Simulation summary

SrV4S7 (P21/c)
functional: r²SCAN
magnetic moment: 0.00 μB per atom

Cs2CuU3O12 (R-3m)
functional: r²SCAN
magnetic moment: 0.09 μB per atom

AgPuBr<sub>6</sub> (#12)
functional: r2SCAN+rVV10
magnetic moment: 0.00 μB per atom

FeRuPt14 (Amm2)
functional: r²SCAN
magnetic moment: 0.00 μB per atom

V2MoCo (P4/mmm)
functional: r²SCAN
magnetic moment: 0.31 μB per atom

Na<sub>2</sub>Sc<sub>2</sub>RuO<sub>6</sub> (#12)
functional: r²SCAN
magnetic moment: 0.00 μB per atom

V<sub>2</sub>Co<sub>9</sub>Ga (#123)
functional: r²SCAN
magnetic moment: 0.67 μB per atom

Pd<sub>3</sub>Pt<sub>2</sub>Au (#123)
functional: r²SCAN
magnetic moment: 0.19 μB per atom

Cs<sub>2</sub>RbPuO<sub>5</sub> (#71)
functional: r²SCAN
magnetic moment: 0.00 μB per atom

PbCuF<sub>4</sub> (#140)
functional: r²SCAN
magnetic moment: 0.00 μB per atom

TiTaMn<sub>2</sub> (#123)
functional: r²SCAN
magnetic moment: 0.15 μB per atom

Na<sub>3</sub>Sr<sub>2</sub>EuBiAs<sub>2</sub> (#38)
functional: r2SCAN+rVV10
magnetic moment: 0.78 μB per atom

Y<sub>2</sub>PtGe<sub>2</sub> (#12)
functional: r²SCAN
magnetic moment: 0.06 μB per atom

BaCaPuO6 (P-31c)
functional: r²SCAN
magnetic moment: 0.00 μB per atom

FePdPtZn (#119)
functional: r²SCAN
magnetic moment: 0.96 μB per atom

Gd6IrO12 (R-3)
functional: r²SCAN
magnetic moment: 0.00 μB per atom

YbTe2 (P4/nmm)
functional: r2SCAN+rVV10
magnetic moment: 0.00 μB per atom

K3Mg2US6 (C2/m, #12)
functional: r²SCAN
magnetic moment: 0.08 μB per atom

Rb2NaPu3O12 (R-3m, #166)
functional: r2SCAN+U
magnetic moment: 0.06 μB per atom

Co2TaGa (Fm-3m)
functional: r²SCAN
magnetic moment: 0.50 μB per atom

MnAuZn (#107)
functional: r²SCAN
magnetic moment: 1.46 μB per atom

LiCoRuF<sub>6</sub> (#163)
functional: r2SCAN+U
magnetic moment: 0.44 μB per atom

CaLaMnRuO<sub>6</sub> (#7)
functional: r2SCAN+U
magnetic moment: 0.20 μB per atom

Y3ZrZn2 (P4/mmm)
functional: r²SCAN
magnetic moment: 0.00 μB per atom